DFT results

TaMo (R-3m) by TPSS -> mean density of states in a window of roughly ±0.2 eV centred on E_F 0.896 states/eV per atom
ordered Ta0.5Nb0.5 (Cmmm), fixed TaW cell by DFT (LDA) -> mean density of states in a window of roughly ±0.2 eV centred on E_F 1.262 states/eV per atom, average band velocity magnitude at E_F 5.891 10⁵ m/s
ordered Ge0.5SiSn0.5C (P3m1), under biaxial strain of +2.4% in the (0001) plane by DFT-PBEsol -> mean density of states in a window of roughly ±0.2 eV centred on E_F 0.120 states/eV per atom, E_strain 13.21 meV per atom, mean biaxial stress (tension positive) 5.596 GPa
HfSeTe, sheet, +2.4% biaxial strain in its plane by DFT-PBEsol -> mean density of states in a window of roughly ±0.2 eV centred on E_F 0.145 states/eV per atom, E_strain 8.689 meV per atom, avg. in-plane σ_2D (tension > 0) 1.471 N/m